Simulation summary

With GGA-PBEsol, we obtain for the neutral Ga vacancy (VGa) in tetragonal BaCuGaP2 (I-4m2) (25 atoms/cell) (remark: doubtful) a DOS within ~0.4 eV of EF of 0.355 states/eV per atom.

With BLYP, we obtain for rhombohedral Al4Zr2C5 (R-3m) a DOS within ~0.4 eV of EF of 0.159 states/eV per atom.

With r²SCAN, we obtain for Al-site Ge (GeAl) (11-fold site) in trigonal Pt2Al3 (P-3m1) (1 out of 18) a DOS within ~0.4 eV of EF of 0.172 states/eV per atom.

With LDA, we obtain for tetragonal YSc2AlN4 (I-4m2) an enthalpy of formation of -1.87 eV/atom.

Calculations on Zr substituting for Ga in Sc2GaN3 (I4/mmm) (1 in 5) with GGA-PBEsol yield an energy of substitution of -3.83 eV.

With GGA-PBE, we obtain for Pd-site Ni (NiPd) in tetragonal GdPd2P2 (I4/mmm) (1 out of 10) a DOS within ~0.4 eV of EF of 0.536 states/eV per atom, a spin polarisation near the Fermi level of -38.34 %, a total magnetization of the cell of 34.43 μB and a largest on-site spin moment of 6.891 μB.

With r²SCAN, we obtain for LiPd2Sb (Fm-3m) a DOS within ~0.4 eV of EF of 0.415 states/eV per atom.

With GGA-PBEsol, we obtain for the (010) surface of BaSrCuO3 (Imm2) (4.0 Å film) a work function Φ of 3.20 eV.

Calculations on the (100) surface plane of monoclinic Sc3Al2N5 (C2/m) (13.9 Å thick) with vdW-DF-C09 (remark: doubtful: it includes the strain energy of another functional's geometry) yield a surface energy σ of 2.37 J m-2.

Calculations on the (001) surface plane of orthorhombic WMo2 (Fmmm) (13.5 Å thick) with GGA-PBE yield a DOS within ~0.2 eV of EF of 0.777 states/eV per atom.

Calculations on the (010) surface plane of monoclinic Ge2BiSbTe5 (Cm) (12.1 Å thick) with GGA-PBEsol yield an ionization energy of 4.60 eV.

Calculations on Sr4Hf2ZrNbO12 (I4/mmm) with MACE-MPA-0 (machine-learned potential) yield a largest normal-mode wavenumber at the simulation cell's Brillouin-zone center of 775.8 cm^-1.

With rigid-ion Morse (force field), we obtain for the (100) surface plane of orthorhombic TiSiO4 (Cmmm) (9.4 Å thick) a surface energy σ of 2.02 J m-2.

Calculations on the (0001) surface plane of trigonal Te (6.0 Å thick) with WC (remark: doubtful: it includes the strain energy of another functional's geometry) yield a surface energy σ of 0.27 J m-2.

Calculations on the neutral C vacancy (VC) in rhombohedral Zr2CO (R-3m) (28 atoms/cell) with GGA-PBEsol yield a mean radial shift ⟨Δr⟩ of the defect's first neighbours (negative if inward) of 0.057 Å and a maximum host-atom displacement of 0.064 Å.

Calculations on the (010) surface plane of monoclinic TaVO5 (P21/m) (7.4 Å thick) with GGA-PBEsol yield a computed bandgap energy of 1.68 eV.